{"compound": "pristine W(110)", "system": "reaction [C4H7O]* + HfI4 → I* + [C4H7O]HfI3* at a full inhibitor layer of butanal (bound by butanal → C4H7O* + ½ H2; 4.0 per nm²), lateral cell area 1.48 nm², under 10 Pa of gas", "method": "transition-state theory on optB88-vdW//r2SCAN+rVV10", "remark": "not checked against measurements; a product has no bond to the surface, and might desorb; from a constrained structure, not a true saddle; the top may be a constrained point on the way into the layer; with estimated vibrations", "log10 of the reverse rate constant in s⁻¹ (250 °C)": 5.4}
{"compound": "bare TiN(100)", "system": "reaction [C2H2N3]* + MoO2Cl2 → Cl* + [C2H2N3]MoO2Cl* at a full inhibitor layer of 1,2,4-triazole (bound by triazole → C2H2N3* + ½ H2; 5.6 per nm²), less one molecule per cell,, 1.78 nm² cell, gas at 10 Pa", "method": "transition-state theory on rev-vdW-DF2//r2SCAN+rVV10", "remark": "not checked against measurements; in the adsorbed product the ligand only bridges to the surface; with estimated vibrations", "log10 of the reverse rate constant in s⁻¹ (400 °C)": -1.0}
{"compound": "a-Si3N4 slab terminated by NH2 (4.3 nm⁻²) and NH (4.3 nm⁻²)", "system": "reaction NH2* + aniline → NHPh* + NH3, lateral cell area 1.16 nm², under 10 Pa of gas", "method": "transition-state theory on optB88-vdW//r2SCAN+rVV10", "remark": "r2SCAN+rVV10 missed its lab check on sticking probabilities; its edge-sharing tetrahedra may be unusually reactive; one patch of a glass that a learned potential made; the slab has a lower form; with estimated vibrations", "log10 of the reverse rate constant in s⁻¹ (250 °C)": -3.4, "log10 of the reaction probability per collision (250 °C)": -13.8}
{"compound": "pristine Ru(0001)", "system": "reaction HfCl4 → HfCl3* + Cl* at a full inhibitor layer of 2,2,6,6-tetramethyl-3,5-heptanedione (enol) (bound by Hthd → C11H19O2* + ½ H2; 1.9 per nm²), lateral cell area 1.57 nm², under 10 Pa of gas", "method": "transition-state theory on rev-vdW-DF2//r2SCAN+rVV10", "remark": "not checked against measurements; a higher saddle may lie on the way; other bonds change too; the inhibitors move aside, over an unknown barrier; with estimated vibrations", "log10 of the reverse rate constant in s⁻¹ (250 °C)": 4.5, "log10 of the reaction probability per collision (250 °C)": 0.0}
{"compound": "amorphous HfO2 surface bearing 6.7 OH groups per nm²", "system": "reaction O-H* + Hf(NEtMe)4 → O-Hf(NEtMe)3* + HNEtMe (Hf(NEtMe)4 = tetrakis(ethylmethylamido)hafnium) at a full inhibitor layer of acetylacetone (enol) (bound by Hacac + OH* → C5H7O2* + H2O; 3.3 per nm²), lateral cell area 1.19 nm², under 10 Pa of gas", "method": "transition-state theory on optB88-vdW//r2SCAN+rVV10", "remark": "not checked against measurements; a surface atom is drawn up, over an unknown barrier; an unconfirmed saddle; one patch of a glass that a learned potential made; with estimated vibrations", "log10 of the reverse rate constant in s⁻¹ (250 °C)": 5.3, "log10 of the reaction probability per collision (250 °C)": -20.1}
{"compound": "amorphous TiO2 with 4.1 OH per nm²", "system": "reaction O-H* + Mo(NMe2)4 → O-Mo(NMe2)3* + HNMe2 (Mo(NMe2)4 = tetrakis(dimethylamido)molybdenum), 1.46 nm² cell, gas at 10 Pa", "method": "transition-state theory on HSE06-D3(BJ)//r2SCAN+rVV10", "remark": "r2SCAN+rVV10 missed its lab check on sticking probabilities; a lower path may exist; one patch of a glass that a learned potential made", "log10 of the reverse rate constant in s⁻¹ (250 °C)": 5.4, "log10 of the reaction probability per collision (250 °C)": 0.0}
{"compound": "amorphous Al2O3 surface bearing 7.2 OH groups per nm²", "system": "reaction W(CO)6 → W(CO)5* + CO, lateral cell area 1.11 nm², under 10 Pa of gas", "method": "transition-state theory on HSE06-D3(BJ)//r2SCAN+rVV10", "remark": "r2SCAN+rVV10 missed its lab check on sticking probabilities; one patch of a glass that a learned potential made; other bonds change too; the slab has a lower form", "log10 of the reverse rate constant in s⁻¹ (250 °C)": 5.3, "log10 of the reaction probability per collision (250 °C)": -9.9}
{"compound": "pristine Cu(111)", "system": "reaction [C5H7O2]* + AlMe2(OiPr) → Me* + [C5H7O2]AlMe(OiPr)* (AlMe2(OiPr) = isopropoxodimethylaluminium) at a full inhibitor layer of acetylacetone (enol) (bound by Hacac → C5H7O2* + ½ H2; 2.7 per nm²), lateral cell area 1.48 nm², under 10 Pa of gas", "method": "transition-state theory on r2SCAN+rVV10", "remark": "not checked against measurements; a product has no bond to the surface, and might desorb; from a constrained structure, not a true saddle; with estimated vibrations", "log10 of the reverse rate constant in s⁻¹ (250 °C)": 1.4}
{"compound": "pristine Co(0001)", "system": "reaction MoO2Cl2 → MoO2Cl* + Cl* at a full inhibitor layer of aniline (bound by aniline → C6H6N* + ½ H2; 2.0 per nm²), lateral cell area 1.47 nm², under 10 Pa of gas", "method": "transition-state theory on r2SCAN+rVV10", "remark": "not checked against measurements; a higher saddle may lie on the way; from a constrained structure, not a true saddle; the inhibitors move aside, over an unknown barrier; with estimated vibrations", "log10 of the reverse rate constant in s⁻¹ (400 °C)": 11.2, "log10 of the forward rate per site in s⁻¹, ignoring the reverse reaction (400 °C)": 4.2}
{"compound": "amorphous SiO2 surface bearing 4.1 OH groups per nm²", "system": "reaction O-H* + Hf(OiPr)4 → O-Hf(OiPr)3* + iPrOH (Hf(OiPr)4 = tetraisopropoxohafnium) at a full inhibitor layer of bis(dimethylamino)dimethylsilane (bound by SiMe2(NMe2)2 + H* → SiC4H12N* + C2H7N; 2.1 per nm²), less one molecule per cell,, lateral cell area 1.45 nm², under 10 Pa of gas", "method": "transition-state theory on optB88-vdW//r2SCAN+rVV10", "remark": "not checked against measurements; an unconfirmed saddle; one patch of a glass that a learned potential made; the reference layer relaxed to a lower form; the slab has a lower form; with estimated vibrations", "log10 of the reverse rate constant in s⁻¹ (250 °C)": 6.0, "log10 of the reaction probability per collision (250 °C)": 0.0}
{"compound": "pristine Mo(110)", "system": "reaction MoCl5 → MoCl4* + Cl* at a full inhibitor layer of 1-hexyne (bound by BuCCH → C6H9* + ½ H2; 5.9 per nm²), less one molecule per cell,, lateral cell area 1.54 nm², under 10 Pa of gas", "method": "transition-state theory on r2SCAN+rVV10", "remark": "not checked against measurements; from a constrained structure, not a true saddle; other bonds change too; the inhibitors move aside, over an unknown barrier; the rate leaves out the wait in a deeper state, so may be far too fast; the top may be a constrained point on the way into the layer; with estimated vibrations", "log10 of the reverse rate constant in s⁻¹ (400 °C)": 2.9}
{"compound": "Cu2O(100) model of the Cu native oxide, with 5.6 bridging OH sites per nm²", "system": "reaction [C2H5O]* + HfCl4 → Cl* + [C2H5O]HfCl3 at a full inhibitor layer of ethanol (bound by EtOH + OH* → C2H5O* + H2O; 5.6 per nm²), less one molecule per cell,, lateral cell area 1.43 nm², under 10 Pa of gas", "method": "transition-state theory on HSE06-D3(BJ)//r2SCAN+rVV10", "remark": "not checked against measurements; from a constrained structure, not a true saddle; in the adsorbed product the ligand only bridges to the surface; other bonds change too; with estimated vibrations", "log10 of the reverse rate constant in s⁻¹ (250 °C)": 9.4}
{"compound": "hydroxylated monoclinic ZrO2(-111) facet bearing 4.5 bridging OH groups per square nanometer", "system": "reaction O-H* + Hf(NMe2)4 → O-Hf(NMe2)3* + HNMe2 (Hf(NMe2)4 = tetrakis(dimethylamido)hafnium), lateral cell area 1.33 nm², under 10 Pa of gas", "method": "transition-state theory on r2SCAN+rVV10", "remark": "this method missed its lab check on sticking probabilities", "log10 of the reverse rate constant in s⁻¹ (250 °C)": 6.7, "log10 of the reaction probability per collision (250 °C)": 0.0}
{"compound": "wurtzite CoO(0001) with 5.7 bridging OH per nm² (a model of cobalt's native oxide)", "system": "reaction [C2H3O2]* + HfCl4 → Cl* + [C2H3O2]HfCl3* at a full inhibitor layer of acetic acid (bound by AcOH + OH* → C2H3O2* + H2O; 5.7 per nm²), 1.40 nm² cell, gas at 10 Pa", "method": "transition-state theory on optB88-vdW//r2SCAN+rVV10", "remark": "not checked against measurements; a higher saddle may lie on the way; an unconfirmed saddle; in the adsorbed product the ligand only bridges to the surface; this method nearly closes the oxide's gap; with estimated vibrations", "log10 of the reverse rate constant in s⁻¹ (250 °C)": -0.1}